First-principles data

thiourea phase I (CH4N2S), at 1 GPa by LDA -> calculated smallest direct gap 3.136 eV
TiAu2Al (P4/mmm) by HSE06 -> volume 16.5 Å³ per atom
W3Ni (Pm-3n) by PET-OMat-S (machine-learned potential) -> lowest optical phonon at the zone centre (negative if imaginary) 81.84 cm⁻¹
AuSi4As2 (C2/m) by r2SCAN+SOC -> calculated band gap 0.00 eV
CuFePb (P4/nmm) by PET-OMat-S (machine-learned potential) -> volume 17.2 Å³ per atom
SnGeO4 (Cmmm) by LDA -> calculated smallest direct gap 0.957 eV
ZrIr2Co (P4/mmm), -3.6% biaxial strain in the (100) plane by PET-OMat-S (machine-learned potential) -> volume 14.3 Å³ per atom
Na3TaSe4 (I-42m) by HSE06 -> formation energy -1.09 eV per atom
ε-plutonium (Im-3m) by PBEsol (remark: not the ground state) -> magnetic moment 5.78 μB per atom
Fe3Au8 (C2/m), spins alternating (010) planes by mBEEF -> density of states within about 0.4 eV of the Fermi level 0.549 states/eV per atom, largest spin moment on one atom 3.363 μB
PuAl3 (R-3m), +3.6% uniaxial strain along [11-20] by r²SCAN (remark: not the ground state) -> density of states within about 0.4 eV of the Fermi level 0.868 states/eV per atom, spin polarisation near the Fermi level 53.99 %, largest spin moment on one atom 5.025 μB
SnSeTe (I212121) by HSE06 -> calculated band gap 1.89 eV
As4Te3S3 (Cm) by HSE06+D3 -> volume 25.4 Å³ per atom
Fe2Pt3Pd7 (C2/m) by r²SCAN -> mean distance from the Pd site to its 12 nearest neighbours 2.749 Å
CoAg6Al (P4/mmm) by EAM (force field) -> elastic Debye temperature 266.6 K
C16H4Cl4N4 (P-1), +1% biaxial strain in the (010) plane, other dimensions held by rVV10 (remark: doubtful) -> hole mass (harmonic mean over directions) 1.312 m_e
V2ClI5 (Amm2) by rev-vdW-DF2 -> formation energy -0.90 eV per atom
Ti2Nb2CrN5 (R3m) by PBEsol+DMFT -> largest lasting moment of a d shell in the paramagnet 2.266 μB, largest instantaneous moment of a d shell 2.659 μB
RhNiSi3Ge (Pm) by r²SCAN -> calculated band gap 0.00 eV
YNi4Cd (F-43m), -1% biaxial strain in the (001) plane by SCAN+rVV10 -> density of states within about 0.2 eV of the Fermi level 0.639 states/eV per atom
MnHg3Se4 (P-43m), spins ferromagnetic by r²SCAN -> volume 28.5 Å³ per atom
B4N2AsSb (P-4m2) by r²SCAN -> density of states within about 0.2 eV of the Fermi level 0.120 states/eV per atom
ScMo2B6 (P6/mmm) by HSE06 -> bulk modulus 286 GPa
Mg2Cd2S2TeSe (P4/mmm) by r²SCAN -> formation energy -0.94 eV per atom